Calculated properties

anti-Ruddlesden–Popper Bi₂Ca₄O was studied in G0W0 with spin-orbit coupling, where its calculated band gap equals 1.45 eV.